First-principles data

We ran r2SCAN-D4//ωB97X-D3(BJ) on the gas-phase dissociative electron attachment e⁻ + W(iPr)Cl5 → W(iPr)Cl4 + Cl⁻ (remark: not checked against measurements) and found that its thermochemical reaction threshold ΔE(0 K) is -1.41 eV.
We ran r2SCAN+rVV10 on the reaction Si(OH)(OtBu)3 → Si(OtBu)3* + OH* (Si(OH)(OtBu)3 = tris(tert-butoxy)(hydroxy)silane) on bare Ru(0001) slab (in-plane cell area 1.01 nm²) (remark: this method missed its lab check on barriers; a lower path may exist; crowded by its periodic images) and found that its E_a from the adsorbed state is 0.84 eV and its E_TS relative to the separated reactants is -0.93 eV.
When the etch step (*Si)2(*SiH)SiH + HF(g) → (*Si)(*SiH)SiHF + *SiH (HF breaking the Si-Si back bond) on Si(100)-(2×1), with one H on each dimer atom (1.18 nm² cell) is calculated with transition-state theory on ωB97M-V//r2SCAN+rVV10 with a CCSD(T) cluster correction (remark: r2SCAN+rVV10 missed its lab check on barriers), the log10 r (r in s⁻¹ per free site) from the gas phase at 1 Torr, 25 °C is -25.8, the log10 r (r in s⁻¹ per free site) from the gas phase at 1 Torr, 250 °C is -13.3, the log10 r (r in s⁻¹ per free site) from the gas phase at 1 Torr, 600 °C is -6.5 and the log10 of the unimolecular rate constant in s⁻¹ at 25 °C, adsorbed state to transition state is -19.2.
We ran HSE06 on r2SCAN geometries on an O atom (bonded to 4 In; 3.09 Å from the defect) at interstitial H (charge +1; as a hydroxyl; nearest metals In at 2.6 Å, In at 2.7 Å, In at 2.9 Å, In at 3.0 Å and In at 3.2 Å) in amorphous In-Zn oxide (In:Zn = 5:1) (remark: such values missed their lab check; a learned potential made the glass) and found that its ¹⁷O quadrupolar coupling constant C_Q is 2.48 MHz.
When the NiCl–NiSi(010) adsorption system (nickel/silicon surface termination, Miller indices in the b < a < c setting) is calculated with rev-vdW-DF2, the minimum adsorbate–surface Ni–Si distance is 2.18 Å, the shortest bond from adsorbate Ni to surface Ni is 2.47 Å, the minimum adsorbate–surface Cl–Ni distance is 2.36 Å and the Ni–Cl bond length in the adsorbate is 2.20 Å.
When a freestanding (111) thin film (t = 1.78 nm) of Ir (Fm3̄m, cubic) (thickness 8 ML, temperature 300 K, current direction [12̄1]) is calculated with PBEsol on rescaled r2SCAN geometries (remark: not checked against measurements), the ballistic conductance per unit width is 38.3 G₀/nm, the area-specific ballistic conductance G_bal/A is 1.68 ×10¹⁵ S/m², the ballistic conductance per unit area normalised by its bulk value is 0.828 and the conductivity relative to bulk at the same constant relaxation time is 0.713.
We ran HSE06 on a Si vacancy (V_Si) near the interface of SiO₂ with the polar basal faces of 4H-SiC (distance 3.2 Å into the 4H-SiC layer from interface 1, 4H-SiC Si-face (0001) / SiO₂, site with 4 bonds to C) (remark: one site in one model; this method missed its lab check) and found that its Hubbard U of the defect level, U_eff, with q = -2 as the middle charge state is 0.63 eV and its Hubbard U of the defect level, U_eff, with q = -3 as the middle charge state is 0.51 eV.
When Mo (Im3̄m, cubic) (pure shear stress on the (110) plane in the [001] direction) is calculated with r²SCAN, the τ_true(γ = 21%) is 18.2 GPa, the τ_true(γ = 24.5%) is 20.2 GPa, the τ_true(γ = 28%) is 21.7 GPa, the τ_true(γ = 31.5%) is 22.5 GPa, the τ_true(γ = 35%) is 22.1 GPa and the τ_true(γ = 38.5%) is 20.7 GPa.
When O–Si bond cleavage in adsorbed SiO, leaving O* and Si*, on Al₃Ta(110) with Al termination is calculated with RPBE//rev-vdW-DF2 (remark: not checked against measurements), the reaction energy with each species adsorbed separately is -0.29 eV.
When interstitial As in rhombohedral YOF (R-3m) is calculated with HSE06 (remark: a lower state may be missing; the guest may have taken a host atom's site; an unsure finite-size correction; the host's gap may be too narrow; this method missed its lab check), the (5+/3+) level relative to the valence band maximum is 1.41 eV and the (5+/3+) level's depth below the conduction band minimum is 5.22 eV.
When the gas-phase dissociation Me2C=CH2 → CH3CCH2 + CH3 (parent molecule: isobutene) is calculated with PBE0-D3(BJ)//ωB97X-D3(BJ) (remark: not checked against measurements), the BDE(0 K) is 4.10 eV.
When a Ga atom (neighbours O at 1.79, 1.84, 1.89 and 1.92 Å; nearest metal Ga at 3.01 Å; 4.45 Å from the defect) at an O vacancy holding one H (charge 0; as H on metal; the missing O was bonded to 3 Ga; nearest metals Ga at 1.7 Å, Ga at 1.8 Å, Ga at 2.4 Å, Ga at 3.4 Å and Ga at 3.7 Å) in a-GaZnO (Ga:Zn = 5:1) is calculated with LAK on r2SCAN geometries (remark: not checked against measurements; a learned potential made the glass; the isotropic part lacks core polarization; this form is never the stable one in HSE06), the ⁶⁹Ga isotropic HFC constant is 16.7 MHz, the smallest-magnitude ⁶⁹Ga A-tensor principal value is 14.7 MHz, the ⁶⁹Ga hyperfine principal value (intermediate in magnitude) is 15.2 MHz and the gallium-69 principal hyperfine parameter A of largest magnitude is 20.3 MHz.
When one H2 molecule in SiO₂ glass of ordinary density modelled by the bond-switching method (lowest-energy solute site in one amorphous cell, centred 3.09 Å from the nearest atom of the solute-free host, minimum solute–host separation r(H–O) = 2.74 Å) is calculated with r2SCAN on r2SCAN+rVV10 geometries (remark: not checked against measurements; the glass is a bond-switching model), the solution energy (relative to the free gas, negative if bound) is -0.06 eV.
When the reaction ethanedithiol → C2H5S2* + H* (by S-H scission, on the surface's metal atoms; ethanedithiol = 1,2-ethanedithiol) on TiN (100), bare (in-plane cell area 1.16 nm²) is calculated with r2SCAN+rVV10 (remark: not checked against measurements), the reaction energy to the adsorbed products, relative to the separated reactants is -1.70 eV.
We ran r2SCAN+rVV10 on polar orthorhombic (Pca21) Hf₀.₅Zr₀.₅O₂ with Te on 3.12% of the cation sites (unstressed, one Zr₁₆Hf₁₅TeO₆₄ SQS, uniform polarization inversion, polar → tetragonal → reversed polar) (remark: this method missed its lab check; real films switch at far lower fields) and found that its homogeneous-switching coercive field from the path's steepest slope, forward is 18.1 MV/cm and its intrinsic E_c from the steepest slope of the path (backward) is 17.6 MV/cm.
When heavily beryllium-doped InP (F-43m, 1.2×10²¹ dopant atoms/cm³ on 6.25% of the indium sites) (neutral dopant repeated periodically, cell clamped at the dopant-free r2SCAN+rVV10 lattice, SO coupling ignored) is calculated with HSE06 on r2SCAN geometries (remark: not checked against measurements), the penetration of the Fermi level into the valence band is 0.279 eV and the E_C − E_F is 1.655 eV.
We ran RPBE//rev-vdW-DF2 on the reaction Ni(cyclo[C(CHCH3)CHCHCHCH])* → Ni* + cyclo[C(CHCH3)CHCHCHCH]* on Ni-terminated δ-Ni2Si(100) (axes b < a < c) and found that its forward activation barrier from the adsorbed reactant is 0.91 eV.
We ran HSE06 on r2SCAN geometries on an O atom (bonded to 2 In and 1 Zn at 1.87 to 2.10 Å) in amorphous InGaZnO4 (cooled at 270 K/ps) (defect-free, quenched sample 4) (remark: such values missed their lab check; a learned potential made the glass) and found that its ¹⁷O quadrupolar coupling constant C_Q is 3.68 MHz.
When Al(N(CH₃)₂)2(ad) + RhF₆(ad) → Al(N(CH₃)₂)2F(ad) + RhF₅(ad) on RhAl(110) (Al/Rh-terminated) is calculated with harmonic transition-state theory on r2SCAN+rVV10//rev-vdW-DF2 (remark: the same calculation in rev-vdW-DF2 missed its lab check on barriers; the path may rise further; only an estimate, as no saddle converged; further bonds break past the saddle), the log10 of the backward rate constant in site⁻¹ s⁻¹ at 300 °C and unit coverages is -25.6.
We ran HSE06-D3(BJ)//r2SCAN+rVV10 on the reaction O-H* + Zr(NMe2)4 → O-Zr(NMe2)3* + HNMe2 (first ligand exchange) on hydroxylated m-HfO₂(1̄11), OH_t = 2.3 nm⁻² and OH_br = 2.3 nm⁻² (t = terminal, br = bridging) (in-plane supercell area 1.31 nm²) (remark: r2SCAN+rVV10 missed its lab check on barriers) and found that its activation barrier from the adsorbed state is 0.06 eV, its E_TS relative to separated reactants is -3.18 eV and its reverse barrier from the adsorbed products is 0.37 eV.
When the jump of one solute Si atom into a neighboring Rh vacancy in Rh (Fm-3m) (2.69 Å jump with fractional vector 0, 0.5, 0.5) is calculated with GGA-PBEsol (remark: not checked against measurements), the migration energy E_m is 0.54 eV.
We ran RPA@PBEsol//r2SCAN+rVV10 on H₂O on clean monoclinic ZrO₂(1̄11) (molecularly adsorbed at 0.75 per nm²) (remark: not checked against measurements; at best metastable, as a reacted form is lower in r2SCAN+rVV10) and found that its adsorption energy, negative when adsorption is favourable is -1.14 eV.
When (Y, F) co-doped anatase TiO₂ (1 Y_Ti + 1 F_O in 8 f.u.) (most stable of the configurations tested, unstressed) is calculated with HSE06 on r2SCAN+rVV10 geometries (remark: the same calculation in r2SCAN+rVV10 missed its lab check; these methods wrongly put other TiO2 phases below rutile), the relative phase energy E − E(rutile) is -109.9 meV per formula unit.
When Y-doped rocksalt Al₀.₇₅Sc₀.₂₅N with 12.5% of the cation sites substituted (σ = 0, single SQS configuration, Al₃₀Sc₁₂Y₆N₄₈) is calculated with r2SCAN+rVV10, the mean atomic charge of Al from Bader analysis is 2.51 e, the mean atomic charge of Sc from Bader analysis is 1.89 e, the mean atomic charge of Y from Bader analysis is 1.96 e and the mean atomic charge of N from Bader analysis is -2.29 e.